DFT results

Within HISS, cubic Ba$_{2}$LaAuO$_{6}$ (barium lanthanum gold oxide) [Fm-3m] is found to have a calculated band gap of 4.31 eV.

Within HSE06 hybrid DFT, rhombohedral CaMgTe$_{2}$ (calcium magnesium telluride) [R-3m] ((0001) biaxial strain, ε = -3.6%) is found to have a calculated minimum direct band gap of 3.012 eV.